First-principles data

At the r²SCAN level, Zr substituting for Ti in orthorhombic Si4TaTi [F222] (substituted fraction x = 1/6) shows a density of electronic states g(E) within roughly 0.4 eV on either side of the Fermi level of 0.254 states/eV per atom.
At the GGA-PBE level, orthorhombic S2Sn [Fdd2] shows a calculated band gap Eg of 1.90 eV. When S2Sn (P-3m1) is measured, the band gap is 2.31 eV.